DFT results

We ran DFT (r2SCAN) on an O atom (bonded to 4 In; 3.92 Å from the defect) at an O vacancy holding two H (charge +2; as one H on metal and a hydroxyl; the missing O was bonded to 4 In; nearest metals In at 2.1 Å, In at 2.1 Å, In at 2.4 Å, In at 2.6 Å and In at 3.5 Å) in am-In₂O₃ (remark: such values missed their lab check; a learned potential made the glass) and found that its oxygen-17 quadrupolar coupling C_Q is -1.73 MHz and its η (EFG) is 0.36.
When an O atom (bonded to 2 Ga and 1 Zn; 2.82 Å from the defect) at an O vacancy holding two H (charge 0; as two H on metals; the missing O was bonded to 1 In, 1 Ga and 2 Zn; nearest metals Ga at 1.8 Å, Zn at 2.1 Å, In at 2.4 Å, Zn at 2.6 Å and Ga at 3.3 Å) in amorphous indium gallium zinc oxide with an atomic ratio of In:Ga:Zn = 1:1:4 is calculated with DFT (r2SCAN) (remark: such values missed their lab check; a learned potential made the glass), the oxygen-17 quadrupolar coupling C_Q is 4.16 MHz and the η (EFG) is 0.79.
We ran DFT (r2SCAN) on an O atom (bonded to 1 Ga and 3 Zn; 3.91 Å from the defect) at an O vacancy (charge 0; the missing O was bonded to 3 In; nearest metals In at 1.9 Å, In at 1.9 Å, In at 2.3 Å, Zn at 3.5 Å and Zn at 3.5 Å) in amorphous indium gallium zinc oxide with an atomic ratio of In:Ga:Zn = 3:1:2 (remark: such values missed their lab check; a learned potential made the glass) and found that its oxygen-17 quadrupolar coupling C_Q is -3.32 MHz and its η (EFG) is 0.69.
We ran HSE06 on r2SCAN geometries on an O atom (bonded to 3 In and 1 Ga; 3.49 Å from the defect) at interstitial H (charge +1; as a hydroxyl; nearest metals Ga at 2.4 Å, In at 2.6 Å, In at 2.7 Å, In at 2.9 Å and Ga at 3.1 Å) in amorphous indium gallium oxide with an atomic In:Ga ratio of 1:2 (remark: such values missed their lab check; a learned potential made the glass) and found that its oxygen-17 quadrupolar coupling C_Q is 1.40 MHz.
We ran LAK on r2SCAN geometries on an O atom (bonded to 1 In and 2 Ga; 3.07 Å from the defect) at interstitial H (charge +1; as a hydroxyl; nearest metals Ga at 2.4 Å, Ga at 2.5 Å, Ga at 2.6 Å, Ga at 3.0 Å and Ga at 3.4 Å) in amorphous indium gallium oxide with an atomic In:Ga ratio of 1:5 (remark: such values missed their lab check; a learned potential made the glass) and found that its oxygen-17 quadrupolar coupling C_Q is 5.71 MHz.
When an O atom (bonded to 1 In and 2 Ga; 2.73 Å from the defect) at an O vacancy holding two H (charge +2; as one H on metal and a hydroxyl; the missing O was bonded to 1 In and 2 Ga; nearest metals Ga at 1.8 Å, Ga at 2.0 Å, In at 2.6 Å, In at 3.3 Å and In at 3.3 Å) in amorphous indium gallium oxide with an atomic In:Ga ratio of 2:1 is calculated with HSE06 on r2SCAN geometries (remark: such values missed their lab check; a learned potential made the glass; includes a lasting rearrangement of the glass), the oxygen-17 quadrupolar coupling C_Q is 5.63 MHz.
When an O atom (bonded to 1 In and 3 Zn; 2.50 Å from the defect) at interstitial H (charge -1; as H on metal; nearest metals Zn at 1.8 Å, Zn at 1.8 Å, Zn at 2.5 Å, Zn at 2.7 Å and In at 3.0 Å) in amorphous indium gallium zinc oxide with an atomic ratio of In:Ga:Zn = 1:1:2 is calculated with LAK on r2SCAN geometries (remark: such values missed their lab check; a learned potential made the glass; usually not the lowest form at this charge), the oxygen-17 quadrupolar coupling C_Q is 3.68 MHz.
We ran LAK on r2SCAN geometries on an O atom (bonded to 1 In, 1 Ga and 1 Zn; 3.16 Å from the defect) at an O vacancy (charge 0; the missing O was bonded to 2 In and 1 Ga; nearest metals In at 1.5 Å, Ga at 1.7 Å, Zn at 2.5 Å, In at 2.7 Å and Ga at 3.0 Å) in a-InGaZnO₄ (low density, 4.75 g/cc) (remark: such values missed their lab check; a learned potential made the glass; includes a lasting rearrangement of the glass) and found that its oxygen-17 quadrupolar coupling C_Q is 3.24 MHz.
When an O atom (bonded to 4 Zn; 3.02 Å from the defect) at an O vacancy (charge +2; the missing O was bonded to 2 In and 2 Zn; nearest metals Zn at 2.3 Å, Zn at 2.4 Å, In at 2.4 Å, In at 2.7 Å and Zn at 2.9 Å) in amorphous indium zinc oxide with an atomic In:Zn ratio of 1:5 is calculated with DFT (r2SCAN) (remark: such values missed their lab check; a learned potential made the glass), the oxygen-17 quadrupolar coupling C_Q is 5.36 MHz and the η (EFG) is 0.25.
We ran LAK on r2SCAN geometries on an O atom (bonded to 2 In and 1 Ga; 3.20 Å from the defect) at an O vacancy holding one H (charge -1; as H on metal; the missing O was bonded to 2 In and 1 Ga; nearest metals In at 1.9 Å, In at 2.1 Å, Ga at 2.4 Å, Ga at 3.3 Å and Ga at 3.4 Å) in amorphous indium gallium zinc oxide with an atomic ratio of In:Ga:Zn = 3:2:1 (remark: such values missed their lab check; a learned potential made the glass; it may ionize in a larger cell; metals trap two of the electrons, and in HSE06 such forms are almost never as stable as charge +1) and found that its oxygen-17 quadrupolar coupling C_Q is 4.86 MHz.
We ran HSE06 on r2SCAN geometries on an O atom (bonded to 3 In at 2.07 to 2.12 Å) in amorphous indium zinc oxide with an atomic In:Zn ratio of 5:1 (pristine, quenched model 4) (remark: such values missed their lab check; a learned potential made the glass) and found that its oxygen-17 quadrupolar coupling C_Q is 6.16 MHz.
We ran LAK on r2SCAN geometries on an O atom (bonded to 1 In and 2 Ga; 3.84 Å from the defect) at an O vacancy (charge 0; the missing O was bonded to 1 In and 3 Ga; nearest metals Ga at 1.5 Å, Ga at 2.0 Å, Ga at 2.4 Å, In at 2.5 Å and Ga at 3.2 Å) in amorphous indium gallium zinc oxide with an atomic ratio of In:Ga:Zn = 1:4:1 (remark: such values missed their lab check; a learned potential made the glass) and found that its oxygen-17 quadrupolar coupling C_Q is 3.80 MHz.
We ran DFT (r2SCAN) on an O atom (bonded to 3 Zn at 1.87 to 1.93 Å) in amorphous gallium zinc oxide with an atomic Ga:Zn ratio of 1:5 (pristine, quenched model 5) (remark: such values missed their lab check; a learned potential made the glass) and found that its oxygen-17 quadrupolar coupling C_Q is 2.77 MHz and its η (EFG) is 0.09.
When an O atom (bonded to 2 In and 1 Ga; to 3 In and 1 Ga without the defect; 3.93 Å from the defect) at an O vacancy holding one H (charge -1; as H on metal; the missing O was bonded to 2 In, 1 Ga and 1 Zn; nearest metals In at 2.0 Å, In at 2.2 Å, Zn at 2.5 Å, Ga at 3.0 Å and Zn at 3.1 Å) in amorphous In-Ga-Zn oxide (In:Ga:Zn = 2:1:3) is calculated with HSE06 on r2SCAN geometries (remark: such values missed their lab check; a learned potential made the glass; metals trap two of the electrons, and in HSE06 such forms are almost never as stable as charge +1), the oxygen-17 quadrupolar coupling C_Q is 4.24 MHz.
We ran LAK on r2SCAN geometries on an O atom (neighbours Zn at 1.85 Å (which has 4 O), Zn at 1.95 Å (4 O), In at 2.15 Å (5 O); 2.55 Å from the defect) at interstitial H (charge -1; as H on metal; nearest metals Zn at 1.6 Å, In at 1.9 Å, In at 2.3 Å, Zn at 3.0 Å and Zn at 3.5 Å) in amorphous indium gallium zinc oxide with an atomic ratio of In:Ga:Zn = 3:1:1 (remark: such values missed their lab check; a learned potential made the glass; usually not the lowest form at this charge) and found that its oxygen-17 quadrupolar coupling C_Q is 4.31 MHz and its η (EFG) is 0.35.
When an O atom (bonded to 1 In and 3 Zn at 1.94 to 2.10 Å) in amorphous indium zinc oxide with an atomic In:Zn ratio of 1:3 (pristine, quenched model 5) is calculated with DFT (r2SCAN) (remark: such values missed their lab check; a learned potential made the glass), the oxygen-17 quadrupolar coupling C_Q is 1.19 MHz and the η (EFG) is 0.83.